Calculated properties

CaLuAlO4 (Pc, monoclinic)
functional: DFT (r2SCAN)
theoretical density: 6.56 g/cm³
cohesive energy: 6.52 eV/atom

ZnBeB2O5 (P-1, triclinic)
functional: r2SCAN+rVV10
theoretical density: 3.46 g/cm³
cohesive energy: 6.02 eV/atom